- gaseous IrHF2⁺, quartet, cation of: difluorohydridoiridium: B2GP-PLYP-D3(BJ)//ωB97X-D3(BJ) (remark: the doublet is spin-contaminated, so the true gap may differ much) electronic energy of the doublet relative to the quartet 0.45 eV
- ferroelectric orthorhombic (Pca2_1) ZrO2 with 3.12% uncompensated oxygen vacancies (per O site), (001) film at -2% biaxial strain, Zr32O62 cell: r²SCAN (remark: not checked against measurements) lattice constant a 5.177 Å, lattice constant b 4.972 Å, lattice constant c 5.150 Å